Zn₂HfSnO₆ in No. 146, Cd-for-Zn substitution (site 2 of 2), 1/8 substitution
functional: PBE0@PBE
calculated widest gap near the Fermi level: 5.137 eV
calculated gap between filled and empty levels: 5.137 eV

LiCo₃Fe₃Si₂Ge₂ in No. 160
functional: PBE
net moment: 0.53 μB/atom

B1 CdS(001) surface, t_film = 10.8 Å
functional: vdW-DF2
surface energy: 0.43 J/m2

InGaSc₆N₈ in No. 42
functional: PET-MAD-S 1.6 (machine-learned potential)
volume: 13.2 Å³/atom